According to r2SCAN+rVV10, a C atom (bonded to N and 5 Ta of the surface) of reacted CF (split into C (on N and Ta) and F (on Ta)) on clean, distorted cubic TaN(100) surface (coverage 0.65 per nm²) (remark: the thin slab distorts; the surface is metastable, as it has a lower form; other products may be lower) has a C(adsorbate)-N(surface) bond distance of 1.38 angstrom, a shortest C–Ta bond length to the surface of 2.16 angstrom, a longest C–Ta bond length to the surface of 2.75 angstrom and a vertical position with respect to the top non-H surface atom prior to adsorption of 0.2 angstrom.